Compound  Case  Functional  Remark  Reverse reaction barrier with respect to separately adsorbed products [eV]
the reaction cyclo[C(CCH)CHCHCHCHCH]* → cyclo[C(CCH)CCHCHCHCH]* + H* on Mo(110) precovered with 10.7 O per nm²  1.12 nm² cell  r2SCAN+rVV10//rev-vdW-DF2  the same calculation in rev-vdW-DF2 missed its lab check on clean surfaces' barriers; the layer rearranges into a higher form than its reference, and a lower one may exist; the layer rearranges into a lower form than its reference; the layer has a lower arrangement that the search missed  1.14